Computed values

Q: What does r²SCAN+rVV10 give for RhSeF (C2/m)?
A: The Rh RMS displacement per axis at 0 K is 0.035 Å, the Se RMS displacement per axis at 0 K is 0.038 Å and the F RMS displacement per axis at 0 K is 0.061 Å.

Task: estimate the r2SCAN result for Ba$_3$Sc$_2$MoO$_9$ (P$\bar{3}$m1).
Answer: high-frequency dielectric constant ε$_∞$ 4.82, lattice contribution to the static dielectric constant 33.4, refractive index 2.19, birefringence 0.015, sub-gap reflectivity R 0.140 and clamped-ion polarisability 28.0 Å³ per formula unit

Task: estimate the r2SCAN result for ordered Mg$_{0.5}$Zn$_{0.5}$O (P3m1) (remark: signs depend on the cell's orientation).
Answer: EO coefficient r33 -4.16 pm/V, EO coefficient r51 1.38 pm/V, EO coefficient r13 1.18 pm/V and EO coefficient r22 -0.34 pm/V

Q: What does r²SCAN+rVV10 give for Ba$_2$InSbO (P2$_1$/m) (at 300 kelvin)?
A: The median mean free path (MFP) of heat-conducting phonons is 24 nm, the thermal-conductivity-weighted median phonon group velocity is 1.7 km s⁻¹ and the median lifetime of the phonons responsible for heat conduction is 14 ps.

Q: What does r²SCAN+rVV10 and r²SCAN give for CuIn$_5$Se$_4$S$_4$ (P$\bar{4}$2m)?
A: The maximum thickness-shear electromechanical coupling coefficient k² is 4.5 %, the maximum effective transverse piezoelectric coefficient e$_{31}$,f is 0.36 C m⁻² and the highest piezoelectric harvester figure of merit is 1.2 GPa.

Q: What does r2SCAN give for Bi2IrO6 (Pc)?
A: The Bi RMS displacement per axis at 0 K is 0.032 Å, the Ir RMS displacement per axis at 0 K is 0.026 Å and the O RMS displacement per axis at 0 K is 0.059 Å.

Task: estimate the r2SCAN result for La$_3$SiN$_4$F (Pnma) (at 600 kelvin).
Answer: lattice thermal conductivity along the a axis 1.7 W/(m·K), lattice thermal conductivity along [010] 1.5 W/(m·K) and lattice thermal conductivity κ$_l$ in the c direction 1.3 W/(m·K)

Task: estimate the r2SCAN result for CaPd$_3$In$_2$ (P6$_3$/mmc) (remark: without LO-TO splitting).
Answer: top zone-centre optical mode 197 cm⁻¹

Task: estimate the r²SCAN + spin-orbit coupling result for holes in BaSr2O3 (P-3m1).
Answer: 600 K Seebeck coefficient when doped to 1e+18 carriers per cubic centimeter 867 μV/K, 600 K Seebeck coefficient when doped to 1e+19 carriers per cubic centimeter 669 μV/K, 600 K Seebeck coefficient when doped to 1e+20 carriers per cubic centimeter 471 μV/K and 600 K Seebeck coefficient when doped to 1e+21 carriers per cubic centimeter 278 μV/K

Q: What does r2SCAN give for AgAlGe$_2$O$_6$ (C2/c) (at 300 kelvin)?
A: The size of cubic forces relative to harmonic forces in per cent for classical thermal motion is 15, the % of heat-carrying phonon scattering from 4ph processes is 20 and the coherence contribution to lattice thermal conductivity in percent is 30.

Task: estimate the r²SCAN+rVV10 result for Hg2SnSe4 (I-4).
Answer: Hg RMS displacement per axis at 298 K 0.163 Å, Sn RMS displacement per axis at 298 K 0.115 Å and Se RMS displacement per axis at 298 K 0.125 Å

Task: estimate the r²SCAN+rVV10 result for CsBaPS$_4$ (Pnma) (at 300 kelvin).
Answer: lattice thermal conductivity along the a axis 0.48 W/(m·K), lattice thermal conductivity along [010] 0.70 W/(m·K) and lattice thermal conductivity κ$_l$ in the c direction 0.54 W/(m·K)

Task: estimate the r2SCAN result for Sc$_2$TiO$_5$ (Cmc2$_1$).
Answer: bandgap temperature coefficient dE_g/dT at room temperature -0.49 meV/K, band gap ZPR -652 meV, band-gap renormalisation ΔE$_g$ at room temperature -715 meV, thermal shift of the energy gap on going from 0 to 300 K -63 meV and average electronic dielectric constant 4.40

Task: estimate the r2SCAN result for B1 Cl2 K1 O3 Zn2 (R32, rhombohedral).
Answer: formation energy relative to the convex hull 0.0 meV per atom, E$_{coh}$ 4.39 eV atom⁻¹ and D$_{calc}$ 2.67 g/cm³

Task: estimate the r2SCAN result for CaSc$_2$O$_4$ (Fd$\bar{3}$m).
Answer: calculated bandgap energy 4.31 eV

Q: What does r²SCAN+rVV10 give for Ag2CdSiTe3Se (Cm) (at 300 K)?
A: The phonon thermal conductivity is 0.55 W/(m·K), the lattice thermal conductivity κ$_l$ in the absence of isotopic disorder is 0.56 W/(m·K), the phonon thermal conductivity κ$_{ph}$ in grains of size 100 nm is 0.44 W/(m·K), the lattice thermal diffusivity α$_L$ is 0.41 mm²/s, the volumetric heat capacity at constant volume is 1.34 MJ/(m³ K) and the anharmonic phonon linewidth as a percentage of phonon frequency (weighted by heat capacity) is 7.0.